{"compound": "Al4CuAg", "space_group": "P3m1, trigonal", "method": "SevenNet-l3i5 (machine-learned potential)", "incompressibility [GPa]": 89}
{"compound": "Zn2Ge2P3Sb", "space_group": "C2, monoclinic", "method": "r2SCAN", "incompressibility [GPa]": 74}
{"compound": "Ga2Cu3Pd4", "space_group": "P-3m1, trigonal", "method": "PET-OMat-S (machine-learned potential)", "incompressibility [GPa]": 148}
{"compound": "CoCr3", "space_group": "Cmcm, orthorhombic", "method": "PBEsol", "remark": "doubtful", "incompressibility [GPa]": 245}
{"compound": "MoCoRhCu", "space_group": "I-4m2", "method": "r2SCAN", "incompressibility [GPa]": 259}
{"compound": "Bi3Sb2S", "space_group": "C2/m, monoclinic", "method": "PET-OMat-S (machine-learned potential)", "incompressibility [GPa]": 57}
{"compound": "In3Lu3Te5Se", "space_group": "Cm, monoclinic", "method": "PET-OMAD-S (machine-learned potential)", "incompressibility [GPa]": 31}
{"compound": "CuO2F2", "space_group": "C2/m, monoclinic", "method": "SevenNet-0+D3(BJ) (machine-learned potential)", "incompressibility [GPa]": 17}